Within PET-OMat-S (machine-learned potential), monoclinic Cu3Ag3Sn2Sb2 (Pm) (remark: doubtful: the cell and its end members may not have kept one structure) is found to have an energy of mixing from Ag3SnSb and Cu3SnSb in the P21/m structure of 21.04 meV/atom.